With PBEsol, we obtain for Cd₄SnTe₅ [R3̄m] an E_f of -0.29 eV/atom.

Calculations on NbCoNiCu [Pmmm] with r2SCAN yield an E_f of 0.05 eV/atom.

With r2SCAN, we obtain for Al₂Ga₂S₅Se [C2] an E_f of -0.88 eV/atom.

Calculations on AgCu2AsSe3S [Cm] with MACE-MPA-0 (machine-learned potential) yield an E_f of -0.15 eV/atom.